Calculated properties

| crystal | system | theory | remark | electric quadrupole interaction constant C_Q(⁶⁷Zn) [MHz] |
|---|---|---|---|---|
| a-InGaZnO$_4$ | Zn atom (bonded to 4 O at 1.87 to 2.19 Å) (the lower in coupling of 2 such), melt-quench model no. 2, without defects | LAK on r2SCAN geometries | such values missed their lab check; a learned potential made the glass | -31.8 |